## HF2⁻-mediated Si–N bond breaking in the Si(NH2)2(OH)-NHSiH3 cluster model of silicon nitride in water, plus 4 explicit H2O, etchant conc. 1 M, proceeding associatively
ωB97M-V/SMD//B3LYP-D4 results
remark: this method missed its lab check; probably overstates the barrier, as another protonated group would leave first; ωB97M-V's Si-N barriers are far below those from measured etch rates
in vacuo electronic energy contribution to the free energy of activation at 25 °C: 152.5 kJ/mol
continuum solvation term of the activation Gibbs energy ΔG‡ at 25 °C: -79.9 kJ/mol
contribution of the zero-point energy change to the free energy of activation at 25 °C: -6.6 kJ/mol
thermal enthalpy term ΔH‡_therm of the Gibbs energy of activation at 25 °C: -4.5 kJ/mol
entropy term (-TΔS) of the free energy barrier at 25 °C: 11.0 kJ/mol

## the aqueous cleavage of the In-P bond of In(OH)2(H2O)-PH2 (a cluster model of InP) by OH⁻, 3 further explicit waters, etchant at 1 mol/L, hydrolysis
ωB97M-V/SMD//B3LYP-D4 results
remark: this method missed its lab check; the metal has fewer neighbors than in many solids, so may react far more easily than its film; the metal may hold too few waters; ωB97M-V's barriers on metals are below measured ones
in vacuo electronic energy contribution to the free energy of activation at 25 °C: 109.4 kJ/mol
continuum solvation term of the activation Gibbs energy ΔG‡ at 25 °C: -1.4 kJ/mol
contribution of the zero-point energy change to the free energy of activation at 25 °C: -4.7 kJ/mol
thermal enthalpy term ΔH‡_therm of the Gibbs energy of activation at 25 °C: -0.6 kJ/mol
entropy term (-TΔS) of the free energy barrier at 25 °C: 1.3 kJ/mol

## aqueous cleavage of the Si-As bond of SiF3-AsH2 (a cluster model of arsenic-doped silicon) by HF, plus 3 explicit H2O, etchant conc. 1 M, proceeding associatively
ωB97M-V/SMD//B3LYP-D4 results
remark: this method missed its lab check
in vacuo electronic energy contribution to the free energy of activation at 25 °C: 74.3 kJ/mol
continuum solvation term of the activation Gibbs energy ΔG‡ at 25 °C: -88.7 kJ/mol
contribution of the zero-point energy change to the free energy of activation at 25 °C: 6.6 kJ/mol
thermal enthalpy term ΔH‡_therm of the Gibbs energy of activation at 25 °C: 0.3 kJ/mol
entropy term (-TΔS) of the free energy barrier at 25 °C: 51.5 kJ/mol

## NH2O⁻-mediated Si–N bond breaking in the Si(NH2)3-N(SiH3)2 cluster model of silicon nitride in water, plus 3 explicit H2O, etchant conc. 1 M, proceeding associatively
ωB97M-V/SMD//B3LYP-D4 results
remark: this method missed its lab check; ωB97M-V's Si-N barriers are far below those from measured etch rates
in vacuo electronic energy contribution to the free energy of activation at 25 °C: -63.0 kJ/mol
continuum solvation term of the activation Gibbs energy ΔG‡ at 25 °C: 50.1 kJ/mol
thermal enthalpy term ΔH‡_therm of the Gibbs energy of activation at 25 °C: -1.7 kJ/mol

## Si–Ge oxidation by HO2⁻(aq) in SiGe modeled as the Si(OH)3-Ge(GeH3)3 cluster, reactants plus 3 explicit H2O, etchant conc. 1 M, multistep oxidative route
ωB97M-V/SMD//B3LYP-D4 results
remark: this method missed its lab check; a structure keeps a stray imaginary mode; ωB97M-V's barriers for Ge and SiGe are far above those from measured etch rates
in vacuo electronic energy contribution to the free energy of activation at 25 °C: 32.6 kJ/mol
continuum solvation term of the activation Gibbs energy ΔG‡ at 25 °C: 0.0 kJ/mol
contribution of the zero-point energy change to the free energy of activation at 25 °C: 0.4 kJ/mol
thermal enthalpy term ΔH‡_therm of the Gibbs energy of activation at 25 °C: -2.5 kJ/mol
entropy term (-TΔS) of the free energy barrier at 25 °C: 4.0 kJ/mol

## H3PO4-promoted aqueous-phase hydrolysis of the Si-Ge linkage in the SiH(GeH3)2-GeH3 cluster representing SiGe, 1 M etchant, +3 explicit H2O, direct reaction, no adduct formed
ωB97M-V/SMD//B3LYP-D4 results
remark: this method missed its lab check; ωB97M-V's barriers for Ge and SiGe are far above those from measured etch rates
in vacuo electronic energy contribution to the free energy of activation at 25 °C: 103.6 kJ/mol
continuum solvation term of the activation Gibbs energy ΔG‡ at 25 °C: -21.9 kJ/mol
contribution of the zero-point energy change to the free energy of activation at 25 °C: -4.2 kJ/mol
thermal enthalpy term ΔH‡_therm of the Gibbs energy of activation at 25 °C: 0.8 kJ/mol
entropy term (-TΔS) of the free energy barrier at 25 °C: 54.4 kJ/mol

## Si–Si oxidation in Si(OH)3–SiH2SiH3 (Si cluster model) by CH3COOOH(aq), reactants plus 3 explicit H2O, etchant conc. 1 M, multistep oxidative route
ωB97M-V/SMD//B3LYP-D4 results
remark: this method missed its lab check
in vacuo electronic energy contribution to the free energy of activation at 25 °C: -7.7 kJ/mol
continuum solvation term of the activation Gibbs energy ΔG‡ at 25 °C: 12.5 kJ/mol
contribution of the zero-point energy change to the free energy of activation at 25 °C: 10.1 kJ/mol
thermal enthalpy term ΔH‡_therm of the Gibbs energy of activation at 25 °C: -5.1 kJ/mol
entropy term (-TΔS) of the free energy barrier at 25 °C: 64.6 kJ/mol

## wet-etch step in which aqueous F⁻ breaks the Si-Cl bond of SiH(SiH3)2-Cl (a model cluster for silicon previously etched with a halogen), plus 3 explicit H2O, etchant conc. 1 M, proceeding associatively
ωB97M-V/SMD//B3LYP-D4 results
remark: this method missed its lab check; rough, as its top isn't a saddle
in vacuo electronic energy contribution to the free energy of activation at 25 °C: -57.6 kJ/mol
continuum solvation term of the activation Gibbs energy ΔG‡ at 25 °C: 26.8 kJ/mol
contribution of the zero-point energy change to the free energy of activation at 25 °C: 9.1 kJ/mol
thermal enthalpy term ΔH‡_therm of the Gibbs energy of activation at 25 °C: 1.8 kJ/mol
entropy term (-TΔS) of the free energy barrier at 25 °C: 51.2 kJ/mol

## the aqueous cleavage of the Sn-O bond of Sn(OH)-OSnOH (a cluster model of SnO) by HF2⁻, 3 further explicit waters, etchant at 1 mol/L, a path on which the metal first binds the new group
ωB97M-V/SMD//B3LYP-D4 results
remark: this method missed its lab check; rough, as its top isn't a saddle; the metal has fewer neighbors than in many solids, so may react far more easily than its film; the metal may hold too few waters; ωB97M-V's barriers on metals are below measured ones; forms with a further bridge, which can be much lower, were left out
in vacuo electronic energy contribution to the free energy of activation at 25 °C: 80.0 kJ/mol
continuum solvation term of the activation Gibbs energy ΔG‡ at 25 °C: -35.6 kJ/mol
contribution of the zero-point energy change to the free energy of activation at 25 °C: -10.3 kJ/mol
thermal enthalpy term ΔH‡_therm of the Gibbs energy of activation at 25 °C: 1.9 kJ/mol
entropy term (-TΔS) of the free energy barrier at 25 °C: -6.6 kJ/mol

## the aqueous cleavage of the Si-O bond of SiF3-OSiH3 (a cluster model of SiO2) by water, 6 further explicit waters, in pure water, associative path
ωB97M-V/SMD//B3LYP-D4 results
remark: this method missed its lab check; rough, as its top isn't a saddle
in vacuo electronic energy contribution to the free energy of activation at 25 °C: -73.5 kJ/mol
continuum solvation term of the activation Gibbs energy ΔG‡ at 25 °C: 123.0 kJ/mol
contribution of the zero-point energy change to the free energy of activation at 25 °C: -10.9 kJ/mol
thermal enthalpy term ΔH‡_therm of the Gibbs energy of activation at 25 °C: 2.5 kJ/mol
entropy term (-TΔS) of the free energy barrier at 25 °C: -9.3 kJ/mol

## scission by HF(aq) with H3PO4(aq) of the Si–N bond in the Si(NHSiH3)2(NH2)-NHSiH3 cluster model of SiN_x, reactants plus 3 explicit H2O, preformed etchant complex conc. 1 M, associative mechanism
ωB97M-V/SMD//B3LYP-D4 results
remark: this method missed its lab check; ωB97M-V's Si-N barriers are far below those from measured etch rates
in vacuo electronic energy contribution to the free energy of activation at 25 °C: 144.4 kJ/mol
continuum solvation term of the activation Gibbs energy ΔG‡ at 25 °C: -129.4 kJ/mol
contribution of the zero-point energy change to the free energy of activation at 25 °C: 6.9 kJ/mol
thermal enthalpy term ΔH‡_therm of the Gibbs energy of activation at 25 °C: -4.5 kJ/mol
entropy term (-TΔS) of the free energy barrier at 25 °C: 11.6 kJ/mol

## the aqueous cleavage of the Si-H bond of SiH2(CH3)-H (a cluster model of hydrogen-rich SiC or SiCO) by F⁻, 3 further explicit waters, etchant at 1 mol/L, associative path
ωB97M-V/SMD//B3LYP-D4 results
remark: this method missed its lab check
in vacuo electronic energy contribution to the free energy of activation at 25 °C: 7.8 kJ/mol
continuum solvation term of the activation Gibbs energy ΔG‡ at 25 °C: 54.3 kJ/mol
contribution of the zero-point energy change to the free energy of activation at 25 °C: -1.9 kJ/mol
thermal enthalpy term ΔH‡_therm of the Gibbs energy of activation at 25 °C: -2.0 kJ/mol
entropy term (-TΔS) of the free energy barrier at 25 °C: 50.6 kJ/mol